At the r2SCAN level, Ta interstitial migration in rutile GeO2 (P42/mnm) (path: the lowest for long-range travel along one line, charge +3) (remark: a rival form or path lies close; not checked against measurements) shows a migration volume ΔVm = ∂Em/∂P of -2.9 Å^3, a dE_m/dε for in-plane biaxial strain, (001) plane (ε > 0 in tension) of 31 meV/%, a min. dE_m/dε over orientations (uniaxial stress ∥ [100], tensile ε > 0) of -54 meV/% and a largest (most positive) strain coefficient of the migration energy among orientations, under uniaxial tension along [100] of 70 meV/%.